First-principles data

- H3 Pd1 Rb3 in P4/mmm, tetragonal: DFT (r2SCAN) formation energy -0.24 eV/atom
- AlHfO2N in C2/m: DFT (r2SCAN) formation energy -2.87 eV/atom
- Cs2 F6 Mg1 Mn1 in P6$_{3}$mc, hexagonal: r2SCAN+U formation energy -3.26 eV/atom
- Ir2S3 in Pbcn: r2SCAN+rVV10 formation energy -0.52 eV/atom; vs measured: formation enthalpy -234 kJ/mol, or -0.485 eV/atom
- ordered SrZr$_{0.5}$Ti$_{0.5}$O$_{3}$ in P2$_{1}$/c, monoclinic: DFT (r2SCAN) formation energy -3.51 eV/atom
- K2 O9 Sr8 in R-3m, rhombohedral: r2SCAN+rVV10 formation energy -2.72 eV/atom
- ThCBr in C2/m: r2SCAN+rVV10 formation energy -1.26 eV/atom
- Mn2 Pd1 Rh1 in Fm-3m, cubic: DFT (r2SCAN) formation energy -0.46 eV/atom